[RPBE on rescaled r2SCAN geometries] Cu (No. 225), unsupported (111) film with a thickness of 1.86 nm, made, 9 atomic planes, ordered array of 9 H adatoms per nm² on the upper surface (remark: this method missed its lab check on elements' work functions): (Φ_top + Φ_bottom)/2 = 4.62 eV
[r²SCAN] monoclinic HfO2, B interstitial defect, total magnetization (μB): 0 for q = +3, 1 for q = +2, metastable minimum for q = +3 (remark: one charge is never the lowest (negative U); the host also self-traps holes; such energies were too low in their lab check): E_em for hole capture at q = +2 (vertical, if radiative) = 1.33 eV
[TASK] an N vacancy near the interface of Si2N2O on Si(001), 0.4 Å into the Si from interface 2, at a site bonded to 3 Si (remark: one site in one model; one charge is only metastable; the same calculation in HSE06 missed its lab check): Fermi energy relative to the Si VBM at which charge states +1 and 0 are equally stable = 1.09 eV
[HSE06-D3(BJ) on r2SCAN+rVV10 geometries] one N atom on free-standing pristine hexagonal bilayer SiO2 (remark: r2SCAN+rVV10 missed the one such barrier measured; the atom probably desorbs more easily than it passes; partly strain, at r2SCAN+rVV10's lattice constant): permeation barrier across the sheet relative to the landing site = 0.41 eV